Calculated properties

AlB2-type ZrB2, dilute Ti impurity | r2SCAN meta-GGA | enthalpy of dissolution per Ti atom -2.90 eV | Ti solution enthalpy at saturation 0.44 eV | ΔV_rel(Ti) -4.6 Å3